Simulation summary

SnPbAu4P4 (space group Amm2, orthorhombic), biaxial ε∥ = -0.75%, (001) plane by PBE -> cell length a 11.23 Å, b 3.258 Å, lattice parameter c 11.55 Å, crystal density 9.720 g/cm3, average nearest-neighbor distance 2.405 Å, shortest Pb–neighbor distance in the first coordination shell 2.926 Å